Calculated properties

## BN, recoiling N atom, h-BN structure, bonded to 3 B, 192-atom cell, 0 K, r2SCAN+rVV10 lattice parameters, PKA direction [0.16 -1 0.84 0.47] in four-index notation, 60° off-bond, 1.0 Å impact parameter on the N atom 4.2 Å ahead, individual trajectory, recoil energy 24.8 eV
r2SCAN molecular dynamics results
elapsed time t at peak PE: 25.5 fs
displacement of the primary knock-on atom from its lattice site at maximum potential energy: 2.81 Å
minimum B–B distance reached in the cell: 2.23 Å
B–N distance of closest approach in the simulation cell: 1.28 Å
minimum N–N distance reached in the cell: 1.48 Å